Calculated properties

[r2SCAN+rVV10] polar orthorhombic (Pca21) ZrO₂ with Mg on 3.12% of the cation sites and Nb on 6.25% of the cation sites, fully relaxed at zero stress, one Zr₂₉Nb₂MgO₆₄ special quasirandom structure, uniform switching path that exchanges the polar and spacer layers (remark: the band's highest image may be no saddle; another path to the same state is lower): saddle-point volume per cation site = 36.50 Å3, computed energy gap (at the transition state) = 4.09 eV
[r2SCAN with a full core hole] amorphous indium-zinc oxide (1:3 In:Zn), O atom (neighbours Zn at 1.93 Å (which has 4 O), Zn at 1.94 Å (4 O), Zn at 1.94 Å (4 O), In at 2.26 Å (6 O)), defect-free, melt-quenched sample 5, broadened by 1 eV, energy scale aligned to the experimental peak of ZnO (remark: such values missed their lab check; a learned potential made the glass): E_onset (O K-edge, σ = 0.25 Mb) = 532.01 eV, E_centroid (O K-edge XAS, 528–548 eV) = 538.80 eV, photon energy of the 1st of 3 absorption maxima at the oxygen K edge = 533.5 eV, O K-edge absorption peak energy (2nd of 3 peaks) = 538.2 eV, hν at O K-edge XAS peak 3 of 3 = 541.7 eV
[r2SCAN+rVV10] amorphous HfO₂ surface at a coverage of 6.7 OH per nm², C atom (bonded to O and Co; one of 3 alike) of intact adsorbed Co(CO)3(NO), surface coverage 0.84 nm⁻² (remark: one small patch, and a learned potential made the glass): C-O bond distance = 1.14 Å, C-Co bond distance = 1.78 Å, height above the topmost non-hydrogen atom of the adsorbate-free surface = -0.8 Å
[rev-vdW-DF2] *AlH(CH₃)₂Cl + *RuCl(CO)₃ → *Ru(CH₃)Cl(CO)₃ + *AlH(CH₃)Cl on the mixed Al/Ru-terminated RuAl(110) surface (remark: this method puts whole depositions too far uphill): reaction energy E_rxn, non-interacting separate adsorbates = -0.66 eV
[HSE06 on r2SCAN geometries] amorphous Ga-Zn oxide (Ga:Zn = 1:2), O atom (bonded to 1 Ga and 2 Zn; 2.43 Å from the defect) at an O vacancy (charge +2; the missing O was bonded to 1 Ga and 2 Zn; nearest metals Zn at 2.1 Å, Zn at 2.1 Å, Ga at 2.5 Å, Zn at 2.9 Å and Zn at 3.3 Å) (remark: such values missed their lab check; a learned potential made the glass; includes a lasting rearrangement of the glass): ¹⁷O NMR quadrupolar coupling parameter C_Q = 5.02 MHz
[r2SCAN meta-GGA] 4H-silicon carbide, carbon vacancy complexed with an aluminum atom occupying a silicon lattice site, 4H polytype, charge -1, Cs symmetry, local vibrational mode: the only one, mostly of atoms other than the defect's Al, in a phonon gap (remark: the ground state's spin is unsure): fraction of the mode's kinetic energy on a C atom 2.04 Å from the defect's Al atom = 0.63, fraction of the mode's kinetic energy on a nearby Si atom = 0.08, kinetic energy distribution (KED) fraction for the Al atom in the defect = 0.04
[B3LYP-D4/C-PCM] Si(OH)₃-NHSiH₃ + H₃O⁺ acid hydrolysis reaction in water (Si–N cleavage, silicon nitride cluster model), no extra explicit H2O, [etchant] = 1 M, associative mechanism (remark: this method missed its lab check; with so few waters the barrier may be far off; ωB97M-V's Si-N barriers are far below those from measured etch rates): ΔG at 25 °C from the lower to the upper of the two points defining the ωB97M-V barrier = 67.6 kJ mol⁻¹
[DFT (PBEsol)] bare GaN(101̄0), band of the antisymmetric Ga-N stretch of N bonded to three Ga and Hf (mixed with the symmetric Hf-N stretch of N bonded to three Ga and Hf; the highest in wavenumber of 3 such; one mode per cell) at the reacting site after the step HfCl4 → HfCl3* + Cl*, simulation cell of 1.0 nm² (remark: the product may have lower forms): mean bond distance of the stretching bonds = 1.995 Å
[DD-r2SCAN] cubic Y2O3 (Ia-3), Mn on Y's site, on the Y site with 6 O neighbours at a mean 2.28 Å, net spin 4 μB at charge 0 and 5 μB at charge -1 (remark: such barriers missed their lab check, and real ones can be far lower): classical activation energy for electron capture at charge 0, from the CC diagram = 0.42 eV, electron capture barrier from Marcus theory (initial charge state 0) = 0.45 eV
[HSE06//r2SCAN+rVV10] a single C adatom on monolayer h-BN (remark: the same calculation in r2SCAN+rVV10 missed its lab check on barriers; the adatom is metastable, as it's lower once it enters or rearranges the surface; assumes that the spin changes freely along the path): adatom migration barrier for hopping in the most favourable direction = 0.619 eV
[r2SCAN on PBEsol geometries] aluminum (Fm3̄m), random distribution of Rh on the Al sublattice, concentration of 2.9 per 100 host sites: approximate Al share of the projected DOS at the Fermi level = 83 %, approximate Rh share of the projected DOS at the Fermi level = 17 %
[RPBE//r2SCAN+rVV10] bare β-Ga2O3(010), reaction Ga* + Al(C2H5)3(g) → [1 Al in Ga's place]* + Ga(C2H5)3(g) at a top Ga atom (originally bonded to 3 O), 1.37 nm² cell (remark: not checked against measurements; the surface is metastable, as it has a lower form): energy of reaction for the conversion = -2.48 eV
[PW6B95-D3(BJ)//ωB97X-D3(BJ)] product complex of the gas-phase ligand exchange Al(CH3CH(CH3)O)(CH3)2 + SiCl(CH3)3 → Al(CH3)2Cl + Si(CH3)3(OCH(CH3)2), singlet spin state (remark: not checked against measurements): 298 K enthalpy referenced to the isolated reactants = -118.4 kJ mol⁻¹
[HSE06 hybrid DFT] monoclinic HfO2(001) on amorphous SiO2, O atom (bonded to 2 Si at 1.62 to 1.65 Å with an angle of 109°; 5.3 Å from the defect's centre; 2.0 Å into the amorphous SiO2 from the interface) at an O vacancy (charge 0; 6.2 Å into the amorphous SiO2 from the interface) in a stack (remark: one small model of the interface): ground-state IAO charge of O = -0.91 e
[HSE06 hybrid DFT] α-quartz silica (P3₂21), sodium interstitial complexed with a nitrogen atom occupying an oxygen lattice site, most stable configuration of each charge state (remark: the supercell may bias an open shell's anisotropy; not checked against measurements): change in charged-state formation energy at EF = VBM, q = +1, hydrostatic ΔV/V = -1.5% = 54 meV, change in charged-state formation energy at EF = VBM, q = +1, hydrostatic ΔV/V = +1.5% = -45 meV, change in defect formation energy at -2% biaxial strain in the (001) plane for charge state +1, with the Fermi level at the VBM = 182 meV, change in defect formation energy at +2% biaxial strain in the (001) plane for charge state +1, with the Fermi level at the VBM = -125 meV, formation enthalpy change of the defect in charge state +1 with uniaxial loading along [100] to -1% strain, preferred orientation, Fermi energy at the valence-band edge = 8 meV, formation enthalpy change of the defect in charge state +1 with uniaxial loading along [100] to +1% strain, preferred orientation, Fermi energy at the valence-band edge = -52 meV
[harmonic transition-state theory on r2SCAN+rVV10//rev-vdW-DF2] CH₃CH(CH₃)OH(ads) → CH₃CH(CH₂)OH(ads) + H(ads) on acetylacetonate-covered Ru(0001) (2.5 ligands/nm²), 1.59 nm² cell, acac: acetylacetonate (remark: the same calculation in rev-vdW-DF2 missed its lab check on clean surfaces' barriers; may be too fast, as any rise to the separated fragments isn't counted): log10 kf(200 °C) in s⁻¹ = 5.4, log10 kf(300 °C) in s⁻¹ = 6.7, log10 kf(400 °C) in s⁻¹ = 7.6
[RPBE//rev-vdW-DF2] the reaction SiHCl3* → SiHCl2* + Cl* on Co/Si-terminated CoSi(100) precovered with 20.5 Co per nm², 1.17 nm² cell (remark: an adsorbed state may be short-lived; further bonds break past the saddle): reverse activation energy relative to the separately adsorbed products = 2.50 eV
[RPBE-D3//r2SCAN+rVV10] CHF₃ on fluorinated anatase TiO₂(101), 5.2 terminal + 5.2 bridging F per nm², molecularly adsorbed at 0.86 per nm² (remark: not checked against measurements): adsorbate binding energy Eb (more negative = stronger binding) = -0.14 eV
[r2SCAN meta-GGA] alpha-quartz germanium dioxide, hydrogen interstitial complexed with a nitrogen atom occupying an oxygen lattice site, charge 0, atom: N with 1 H at 1.02 Å and 2 Ge at 1.81 Å, part of the defect: net Bader charge on N in the ground state = -1.50 e
[r2SCAN+rVV10] PH₃/α-Al₂O₃(0001), hydroxylated (terminal OH: 5.1 nm⁻², bridging OH: 5.1 nm⁻²), molecularly adsorbed at 0.73 per nm² (remark: not checked against measurements): adsorbate binding energy Eb (more negative = stronger binding) = -0.42 eV
[r2SCAN meta-GGA] magnesium oxide, gallium atom occupying a magnesium lattice site complexed with a gallium atom occupying a magnesium lattice site, charge state 0: average net Bader charge of 2 oxygen atoms at a distance of 1.6 Å from the defect centre = -1.55 e, average net Bader charge of 2 oxygen atoms at a distance of 2.6 Å from the defect centre = -1.59 e, average net Bader charge of 2 oxygen atoms at a distance of 2.7 Å from the defect centre = -1.63 e, average net Bader charge of 2 oxygen atoms at a distance of 3.4 Å from the defect centre = -1.60 e, average net Bader charge of 2 oxygen atoms at a distance of 3.5 Å from the defect centre = -1.63 e, average net Bader charge of 3 magnesium atoms at a distance of 3.9 Å from the defect centre = 1.68 e
[rev-vdW-DF2] surface reaction CH₃OH_ads → CH₃_ads + OH_ads on Ir(111) with a Cl precoverage of 7.8 × 10¹⁴ atoms/cm², A = 1.03 nm² (remark: not checked against measurements; the layer rearranges into a higher form than its reference, and a lower one may exist; the search may have missed a lower arrangement of the layer): reaction energy E_rxn, non-interacting separate adsorbates = 0.64 eV
[binary-encounter-Bethe (BEB) theory on G0W0 levels//ωB97X-D3(BJ)] gaseous BCl2(NiPr2), name: dichloro(diisopropylamino)borane (remark: not checked against measurements): Maxwellian-averaged ionization rate coefficient at an electron temperature of 2 eV = 4.8e-16 m³/s, Maxwellian-averaged ionization rate coefficient at an electron temperature of 3 eV = 4.6e-15 m³/s, Maxwellian-averaged ionization rate coefficient at an electron temperature of 5 eV = 3.3e-14 m³/s, Maxwellian-averaged ionization rate coefficient at an electron temperature of 10 eV = 1.9e-13 m³/s
[r2SCAN+rVV10] β-Si₃N₄(0001) surface with 6.0 NH₂/nm² and 6.0 NH/nm², reaction Ga-N-H* + BCl3 → Ga-N-BCl2* + HCl (next cycle's ligand exchange; following N-H* + GaMe3 → N-GaMe2* + CH4 and then N-GaMe2* + NH3 → N-GaMe(NH2)* + CH4 and then N-GaMe(NH2)* + NH3 → N-Ga(NH2)2* + CH4; the grafted Ga is bonded to one N and one NH2 of the surface), simulation cell of area 1.50 nm² (remark: charges from the smooth valence density): net charge on the reacting H atom from Bader analysis of the transition state = 0.55 e, net charge on the reacting B atom from Bader analysis of the transition state = 2.11 e, net charge on the reacting Cl atom from Bader analysis of the transition state = -0.74 e
[optB88-vdW//rev-vdW-DF2] the reaction Pt(PF3)2* → Pt(PF3)* + PF3* on Si-terminated PtSi(011) (axes b < a < c) precovered with 10.1 Si per nm², 1.58 nm² cell (remark: this method puts whole depositions too far uphill): reaction energy E_rxn, non-interacting separate adsorbates = 0.17 eV
[rev-vdW-DF2] N* on clean IrO₂(110), coverage of 0.83 nm⁻² (remark: the thin slab distorts; at best metastable, as a reacted form is lower in r2SCAN+rVV10; a bond of the surface opens): shortest bond from adsorbate N to surface Ir = 1.89 Å
[HISS] missing gallium atom near the interface of amorphous SiO₂ grown on amorphous InGaZnO₄, d_int = 2.6 Å (in a-InGaZnO₄, from interface #1) (remark: one site in one model; the defect moves or rebonds away from this site; includes a wider rearrangement of the stack; an unsure charge correction; the same calculation in HSE06 missed its lab check): (+3/+2) charge transition level above the a-InGaZnO₄ VBM = 1.07 eV
[r2SCAN on HSE06 geometries] IGZO (P2/m), indium vacancy complexed with a tungsten atom occupying an indium lattice site, Ga and Zn ordered in rows, charge -1, spin 1/2, on the In site with 6 O at a mean 2.19 Å and the In site with 6 O at a mean 2.19 Å, about C1 symmetry, nucleus: W with 6 O at 1.81 to 2.16 Å, part of the defect and with the most spin (remark: sensitive to the k-mesh): net spin within the atom's Voronoi cell = 0.741 electrons
[HSE06 on r2SCAN geometries] a-In–Ga–Zn–O with cation ratio In:Ga:Zn = 2:1:2, Zn atom (bonded to 4 O at 1.98 to 2.11 Å), undefected host, quenched structure no. 6 (remark: such values missed their lab check; a learned potential made the glass): zinc-67 quadrupolar coupling C_Q = 26.5 MHz
[DD-r2SCAN] ordered Hf₀.₅Zr₀.₅O₂ (Pc), oxygen vacancy complexed with a gallium atom occupying a hafnium lattice site, on the O sublattice with 2 Hf and 1 Zr neighbours, average bond length 2.11 Å, total magnetization 0 μB for q = -1 and 1 μB for q = -2 (remark: such values missed their lab check): E_abs for electron photoemission to the conduction band from q = -2 (vertical) = 1.76 eV
[B3LYP-D4/C-PCM] the aqueous cleavage of the Y-O bond of Y(OH)2(H2O)-OSi(OH)3 (a cluster model of a silicate of Y) by F⁻, 3 further explicit waters, etchant at 1 mol/L, a path on which the metal first binds the new group (remark: this method missed its lab check; the metal has fewer neighbors than in many solids, so may react far more easily than its film; the metal may hold too few waters; ωB97M-V's barriers on metals are below measured ones; forms with a further bridge, which can be much lower, were left out): ΔG at 25 °C from the lower to the upper of the two points defining the ωB97M-V barrier = 31.8 kJ mol⁻¹
[r2SCAN+rVV10 on rev-vdW-DF2 geometries] clean ZrN(100) surface, ordered monolayer of the thiol C10H5F17S (R-SH → RS* + ½ H2, R = 1H,1H,2H,2H-perfluorodecyl) (remark: not checked against measurements; a small difference, which magnifies errors): reaction energy per additional molecule as coverage goes from 2.73 to 3.18 nm⁻² (negative if favourable) = -2.0 eV, reaction energy per additional molecule as coverage goes from 3.18 to 3.82 nm⁻² (negative if favourable) = -2.7 eV